Computed values

Formula; Symmetry; Case; Method; Lowest zone-center optical phonon frequency (negative if imaginary) [cm-1]; Mean electronic dielectric constant ε_∞; Long-wavelength refractive index n_∞ averaged over polarisation directions; Double refraction (n_e − n_o)
Ca₃SrO₄; Pm3̄m, #221; (001) plane strained biaxially by +3%, remaining dimensions unchanged; PBEsol; 117.5; 3.855; 1.963; 0.005